compound, system, functional, remark, mean Born effective charge of Sr along a [e], mean Born effective charge of Sr along b [e], mean Born effective charge of Sr along c [e], mean Born effective charge of Mg along a [e], mean Born effective charge of Mg along b [e], mean Born effective charge of Mg along c [e]
perovskite SrZrO3 with 1 Mg for Zr and 2 Ta for Zr in 8 formula units, "lowest arrangement found, stress-free, space group P-1, pseudocubic axes a ≤ b ≤ c", PBEsol on r2SCAN+rVV10 geometries, not checked against measurements, 2.54, 2.50, 2.54, 2.43, 2.61, 2.61